Simulation summary

Within BEEF-vdW, Ca2SrHf2O7 (I4/mmm) is found to have a formation energy per atom of -3.33 eV per atom.
HfZrAu2 (P4mm) was studied in r²SCAN+SOC, where its mean atomic volume equals 19.5 Å³ per atom.
Within r²SCAN+rVV10, SnBi2Te4 (R-3m) is found to have a mean atomic volume of 34.1 Å³ per atom.
L12 Pt3Pb was studied in rVV10, where its electronic DOS in a window of about ±0.2 eV centered on the Fermi energy equals 0.337 states/eV per atom and its average band velocity magnitude at EF equals 2.702 10⁵ m/s.
Within DFT-PBEsol, Si-III (external pressure of 6 GPa) is found to have an incompressibility of 116 GPa. In experiments on Si (Si-III (bc8), Ia-3), the bulk modulus is 117 GPa (pressure derivative fixed at 5, compression).
Within DSH, Sr2P2O7 (C2/m) is found to have a calculated VBM–CBM gap of 9.28 eV.
IrInO4 (P21/c) was studied in HISS, where its mean atomic volume equals 11.4 Å³ per atom.
CuZrSn (P6_3mc) was studied in WC (remark: doubtful: it includes the strain energy of another functional's geometry), where its formation energy per atom equals -0.45 eV per atom.
CsZnBiF6 (P312) was studied in r²SCAN+SOC, where its electron effective mass equals 1.84 mₑ.
MgZn7S2O6 (P3m1) was studied in SevenNet-l3i5 (machine-learned potential), where its formation energy per atom equals -1.36 eV per atom.
Fr2NaGaCl5F (I4mm) (+5.4% shear strain between [110] and [001]) was studied in DFT-r2SCAN, where its ⟨dNN⟩ equals 2.509 Å.
Ti6Ga2BC (C2/m) was studied in DFT-HSE06, where its mean atomic volume equals 14.3 Å³ per atom.
RbKZn2As2 (P-3m1) was studied in DFT-PBEsol (remark: without LO-TO splitting), where its highest optical phonon frequency at Γ equals 239 cm⁻¹.
Within PET-MAD-S 1.6 (machine-learned potential), SrCaMg4In2Sn2 (Amm2) is found to have a Hill-averaged shear modulus GH of 24.05 GPa, a VRH Young's modulus of 59.78 GPa, a ν_VRH of 0.243, a longitudinal sound speed in the polycrystalline material of 4.107 km/s, a transverse elastic wave velocity in the polycrystal of 2.393 km/s and a ΘD (elastic) of 262.3 K.
HgIn4Sb4S (R3m) was studied in SevenNet-0+D3(BJ) (machine-learned potential), where its Hill-averaged shear modulus GH equals 8.50 GPa, its VRH Young's modulus equals 23.82 GPa, its c11 equals 54.54 GPa, its c12 equals 34.29 GPa, its c13 equals 32.23 GPa and its c33 equals 57.68 GPa.
K3AlGa2O6 (C2/m) was studied in DFT-PBEsol, where its ⟨d⟩ from the K site to its 6 NNs equals 2.622 Å.
Within HSEsol, Sr2NbO4 (I4/mmm) is found to have an electronic DOS in a window of about ±0.2 eV centered on the Fermi energy of 0.271 states/eV per atom.
Within DFT-HSE06, MgLaIr2Ge2 (P-3m1) is found to have a calculated VBM–CBM gap of 0.00 eV.
SrO3 (Aea2) was studied in SevenNet-0+D3(BJ) (machine-learned potential), where its mean atomic volume equals 14.5 Å³ per atom.
ScNi2B2 (C2/c) was studied in DFT-PBEsol, where its mean atomic volume equals 10.8 Å³ per atom.
Within DFT-r2SCAN, BaMg2As2O8 (R-3) (external pressure of 6 GPa) is found to have a lattice constant a of 4.954 Å, a unit-cell edge length c of 21.89 Å, a ρ of 4.965 g/cm³, a ⟨dNN⟩ of 1.825 Å, a minimum distance from Mg to its nearest neighbors of 2.025 Å and a maximum first-shell bond length around magnesium of 2.061 Å.
PtCu3Ag2 (P-3m1) was studied in MACE-MPA-0 (machine-learned potential), where its frequency of the lowest Γ-point optical mode (negative values denote imaginary frequencies) equals 40.68 cm⁻¹.
SrAu2Al3 (P6/mmm) was studied in DFT-PBEsol, where its mean atomic volume equals 19.6 Å³ per atom.
CaRuPb2O6 (R-3) was studied in revTPSS, where its electronic DOS in a window of about ±0.2 eV centered on the Fermi energy equals 0.279 states/eV per atom, its near-EF spin polarization equals 43.26 % and its maximum site-projected spin moment equals 1.294 Bohr magnetons.